Calculated properties

solid Os(C5Me5)(C6H9O) (C6H9O has SMILES C=C(C)C=C(C)[O-]), molecular crystal, space group P212121, 4 formula units per primitive cell, hypothetical packing copied from the Ru analogue | rev-vdW-DF2 | mean Os-O bond length: 2.182 Å | mean Os-C bond length: 2.195 Å | shortest intermolecular O-H contact: 2.39 Å | shortest intermolecular H-H contact: 2.16 Å | shortest intermolecular C-H contact: 2.80 Å